First-principles data

Formula	Space group	Theory	Result
barium pentafluoroaluminate	#14	r²SCAN	bulk over shear modulus 2.21; longitudinal sound speed 4.29 km/s; transverse sound speed 2.28 km/s; mean sound speed 2.54 km/s; Debye temperature 318 K; minimum lattice thermal conductivity 0.87 W/(m K)
Y6Ir5	Immm	r²SCAN	bulk modulus 117 GPa
Ta3WSe8	#8	r²SCAN+rVV10	computed band gap with spin-orbit coupling 0.00 eV
CsTa2(P3O10)(PO4)2	P-1	r²SCAN	computed band gap 3.51 eV
potassium gallium hydride	#62	r²SCAN	electron mass (along a) 0.80 m_e; electron mass (along c) 1.4 m_e; electron mass (along b) 1.9 m_e
Na6Mn3Cl14	#143	r²SCAN+U+rVV10	Curie Weiss temperature 1.4 K
KHgPd2F8	P-1	r²SCAN	electrons per atom (filled shells, F 2p) 5.6; band centre from the Fermi level (filled shells, F 2p) -4.01 eV
SrO2	I4/mmm	r²SCAN	quadrupole coupling size (O) 18.6 MHz; highest NQR line (O) 5.57 MHz
Sr(OH)Br·4H2O	#2	r²SCAN+rVV10 shifted to the HSE06 gap	refractive index at 589 nm (at 33° from b) 1.60; refractive index at 589 nm (perpendicular to the ab plane) 1.61; refractive index at 589 nm (at 31° from a) 1.62
TlRhUS3	#63	r²SCAN	electrons per atom (filled shells, U 5f) 2.9; band centre from the Fermi level (filled shells, U 5f) -0.97 eV; electrons per atom (filled shells, S 3p) 4.3; band centre from the Fermi level (filled shells, S 3p) -3.72 eV
La2CrSbO7	Imma	HSE06	computed least direct gap 3.71 eV; computed band gap with spin-orbit coupling 3.20 eV
ZnPdTeO6	#163	r²SCAN shifted to the HSE06 gap	onset of direct absorption at 1 per μm 3.43 eV; computed onset above band gap 0.18 eV; onset of direct absorption at 10 per μm 3.69 eV; direct absorption at 589 nm 0.00 per μm; efficiency of an ideal solar cell 0.5 μm thick by direct absorption 1.6 %
Na2CeCrF8	P-1	r²SCAN+U	computed band gap 1.59 eV
MoRh6Pd	#123	r²SCAN	wavelength (dip in reflectance) 420 nm; reflectance (dip in reflectance) 73 %
Ba4LaIn5	#123	r²SCAN	nearest neighbours (In–In) 3.41 Å; nearest neighbours (La–In) 3.42 Å; nearest neighbours (Ba–In) 3.66 Å
Ca8PtSn2	#12	r²SCAN	reflectance (450 nm) 47 %; reflectance (550 nm) 49 %; reflectance (633 nm) 50 %; reflectance (650 nm) 50 %
K2Na2P4O12·2H2O	#2	r²SCAN	electron density of states mass 0.54 m_e; effective density of conduction states at 300 K 9.8e+18 per cm³; distance to the next conduction band 1.09 eV; hole mass 48 m_e; hole density of states mass 13 m_e; effective density of valence states at 300 K 1.2e+21 per cm³
C5H4NI	#43	r²SCAN+rVV10	quadrupole coupling size (I) 1880 MHz; highest NQR line (I) 563 MHz
Mg3ZrAu4	#123	r²SCAN	mean Bader charge (Mg) 1.61 e; mean Bader charge (Zr) 1.58 e; mean Bader charge (Au) -1.60 e
EuAg4Sb2	#166	r²SCAN	interband ε2 (3 eV) 14; interband ε2 (5 eV) 6.6
Pb2CoTeO6	#148	r²SCAN+U shifted to the HSE06 gap	refractive index at 589 nm (across c) 2.36; refractive index at 589 nm (along c) 2.35
CuSi2P3	#44	r²SCAN	elastic constant (C11) 193 GPa; elastic constant (C12) 39.7 GPa; elastic constant (C13) 79.2 GPa; elastic constant (C22) 216 GPa; elastic constant (C23) 69.1 GPa; elastic constant (C33) 165 GPa
C5H9EuN2O8	C2221	r²SCAN+rVV10	formation energy -1.02 eV per atom
K5LiO2S	#123	r²SCAN+rVV10	nearest neighbours (Li–O) 1.76 Å; nearest neighbours (K–O) 2.61 Å; nearest neighbours (K–S) 3.33 Å